1. low-cristobalite SiO2(101) (single-silanol coverage: 4.9 nm⁻²), band of the Si-H stretch of SiH2 bonded to two O (2 modes per cell) at the reacting site after the step O-SiH2I* + H2O → O-SiH2(OH)* + HI (earlier: SiH2I2 binds at O-H and loses I as HI), in-plane cell area of 1.6 nm²: PBEsol (remark: the product may have lower forms) average length of the stretching bonds 1.490 Å
2. clean Si(001)-2×1, band of the Si-H stretch of SiH bonded to two Cl and Ge (one mode per cell) at the reacting site after the step SiH2Cl2(g) → SiHCl2* + H* (at neighbouring atoms of two dimers in one row (bare Ge and bare Ge)), 2.4 nm² cell: r2SCAN+rVV10 (remark: the product may have lower forms) average length of the stretching bonds 1.478 Å, bond-projected interatomic force constant in Cartesian coordinates 17.4 eV/Å²
3. β-Si3N4(0001) with 6.0 NH2 and 6.0 NH per nm², band of the N-H stretch of weakly hydrogen-bonded NH bonded to two Si (one mode per cell) at the reacting site before the step N-H* + SiMe2(NMe2)2 → N-SiMe2(NMe2)* + HNMe2, 1.5 nm² cell: r2SCAN+rVV10 average length of the stretching bonds 1.021 Å, bond-projected interatomic force constant in Cartesian coordinates 38.1 eV/Å², hydrogen-to-nitrogen distance in the hydrogen bond 2.24 Å
4. clean (0001) surface of ruthenium, band of the C-H stretch of CH3 bonded to Ru and Si (the 2nd highest in wavenumber of 3 such; one mode per cell) at the reacting site before the step Cl* + SiMe3* → SiMe3Cl (earlier: SiMe3Cl dissociates at its bond to Cl), in-plane cell area of 1.0 nm²: PBEsol average length of the stretching bonds 1.152 Å
5. hydroxylated α-Al2O3(0001) with a bridging OH density of 15.3 nm⁻², band of the O-H stretch of hydrogen-bonded OH bonded to two Al (the highest in wavenumber of 3 such; one mode per cell) at the reacting site after the step O-H* + MoF6 → O-MoF5* + HF, in-plane cell area of 1.4 nm²: r2SCAN+rVV10 (remark: the product may have lower forms) average length of the stretching bonds 0.958 Å, bond-projected interatomic force constant in Cartesian coordinates 50.5 eV/Å², hydrogen-to-fluorine distance in the hydrogen bond 1.99 Å
6. amorphous HfO2 with 6.7 × 10¹⁴ F atoms/cm², band of the Hf-F stretch of F bonded to two Hf (mixed with the skeletal bend at Hf bonded to four F and three O; 2 modes per cell), in-plane cell area of 1.2 nm²: rev-vdW-DF2 (remark: one small patch, and a learned potential made the glass) average length of the stretching bonds 2.076 Å
7. hydroxylated β-Ga2O3(010), with 5.8 terminal OH and 5.8 bridging OH per nm², band of the Ga-O stretch of OH bonded to Ga (mixed with the antisymmetric Ga-O stretch of OH bonded to two Ga; the 2nd highest in wavenumber of 3 such; 2 modes per cell), 1.4 nm² cell: PBEsol average length of the stretching bonds 1.889 Å
8. H-covered Ge(001)-2×1, with its top layer of Si, band of the Si-H stretch of SiH bonded to two Ge (one mode per cell) at the reacting site after the step H* + H* → H2(g) (with both atoms from the first of two neighbouring top atoms that aren't dimerised (SiH-H and SiH-H); each site atom also has an outer H), 2.6 nm² cell: r2SCAN+rVV10 (remark: the product may have lower forms) average length of the stretching bonds 1.492 Å, bond-projected interatomic force constant in Cartesian coordinates 16.4 eV/Å²
9. (0001)-oriented SiC (4H polytype) with one OH bonded to each uppermost silicon atom, band of the O-H stretch of weakly hydrogen-bonded OH bonded to Si (one mode per cell) at the reacting site after the step O-H* + SiMe3(NMe2) → O-SiMe3* + HNMe2, in-plane cell area of 1.0 nm²: PBEsol (remark: an idealized termination; the product may have lower forms) average length of the stretching bonds 0.982 Å
10. AlN(0001) slab with its topmost Al atoms present as 75% Al–OH and 25% Al–H2O, band of the O-H stretch of OH bonded to Al (2 modes per cell), in-plane cell area of 1.0 nm²: r2SCAN+rVV10 (remark: the slab has an unscreened polarization field) average length of the stretching bonds 0.963 Å
11. Si0.5Ge0.5(100)-(2×1):H (one H bonded to each dimer atom), band of the Mo-Cl stretch of Cl bonded to Mo (mixed with the skeletal bend at Mo bonded to Cl, two O and Si; one mode per cell) at the reacting site after the step Si-H* + MoO2Cl2 → Si-MoO2Cl* + HCl, in-plane cell area of 1.2 nm²: rev-vdW-DF2 (remark: one random arrangement of the alloy; the product may have lower forms) average length of the stretching bonds 2.277 Å